KLiTaNbO6 in R3 by RPBE -> calculated bandgap energy 2.95 eV
BeNi in R-3m by GGA-PBE -> V/N 8.9 Å³ per atom
WCrN2 (110) in I4mm, 5.9 Å thick film by DFT-LDA (remark: doubtful: it includes the strain energy of another functional's geometry) -> specific surface energy 2.05 J/m²
LaIrIn5 in P4/mmm, neutral La vacancy defect (VLa), 28-atom host supercell by GGA-PBE -> mean radial shift ⟨Δr⟩ of the defect's first neighbours (negative if inward) -0.112 Å, max. displacement of host atoms 0.148 Å
Ta2VCN2 in P3m1 by GGA-PBEsol -> calculated bandgap energy 0.00 eV
InGaTe2 (11-20) in R-3m, 6.4 Å thick film by BLYP -> DOS near E_F (about ±0.2 eV) 0.316 states/eV per atom
tungsten telluride, free-standing 2D crystal by GGA-PBE -> DOS near E_F (about ±0.4 eV) 0.222 states/eV per atom
BiSbTe3 in Cm, free-standing 2D crystal, 1 layer thick by PBEsol+D3 -> harmonic mean of the directional hole effective masses 0.463 m_0